crystal & symmetry & system & method & remark & result & experimental value \\
\hline
cubic antiperovskite MgCNi$_{3}$ & - & - & DFT-r2SCAN & - & density of states within about 0.2 eV of the Fermi level 0.841 states/eV per atom & - \\
CrB-type SrSi & - & - & DFT-PBE & - & density of states within about 0.2 eV of the Fermi level 0.385 states/eV per atom; mean Fermi velocity 3.693 10⁵ m/s & - \\
WSi2 & P6/mmm & - & DFT-PBE & - & density of states within about 0.2 eV of the Fermi level 0.413 states/eV per atom; mean Fermi velocity 8.275 10⁵ m/s & - \\
MoReS$_{4}$ & P$\bar{6}$m2, No. 187 & pressurized to 2 GPa & optB88-vdW & - & density of states within about 0.2 eV of the Fermi level 0.632 states/eV per atom & - \\
hexagonal NiSe & P63/mmc & at 5 GPa & DFT (LDA) & - & density of states within about 0.2 eV of the Fermi level 0.581 states/eV per atom; mean Fermi velocity 4.438 10⁵ m/s & - \\
HfSnSe$_{2}$Te$_{2}$ & P3m1, No. 156 & - & rev-vdW-DF2 & - & density of states within about 0.2 eV of the Fermi level 0.219 states/eV per atom & - \\
SrPb3 & Pm-3m & +3% biaxial strain in the (111) plane & SCAN & - & density of states within about 0.2 eV of the Fermi level 0.338 states/eV per atom; energy relative to the unstrained cell 12.59 meV/atom; mean in-plane stress, positive in tension 1.959 GPa & - \\
hcp La & - & -2.4% strain applied along the [11$\bar{2}$0] axis & BLYP & - & density of states within about 0.2 eV of the Fermi level 2.235 states/eV per atom; mean Fermi velocity 2.988 10⁵ m/s; energy relative to the unstrained cell 2.165 meV/atom; uniaxial stress, positive in tension -0.800 GPa & - \\
rock-salt NbC & - & - & DFT-PBEsol & - & density of states within about 0.2 eV of the Fermi level 0.359 states/eV per atom; mean Fermi velocity 8.171 10⁵ m/s; shear modulus (Hill average) 215.0 GPa; Young's modulus (Hill average) 527.5 GPa; elastic constant C11 717.5 GPa; elastic constant C12 123.9 GPa & shear modulus = 188 GPa (B1, 300 K), Young's modulus = 580 GPa, C11 = 620 GPa (rock salt, single crystal), C12 = 200 GPa (rock salt, single crystal) \\
CuSnO$_{2}$ & P4mm, No. 99 & - & DFT (LDA) & doubtful & density of states within about 0.2 eV of the Fermi level 0.422 states/eV per atom & - \\
CoAl & C2/m, No. 12 & nonmagnetic calculation & DFT-PBE & - & density of states within about 0.2 eV of the Fermi level 0.808 states/eV per atom; energy relative to the ferromagnetic start 4.57 meV per Co atom & - \\
La$_{2}$FeAlO$_{6}$ & P4/mmm, No. 123 & - & DFT-PBE & doubtful & density of states within about 0.2 eV of the Fermi level 0.336 states/eV per atom; largest spin moment on one atom 1.492 μB & - \\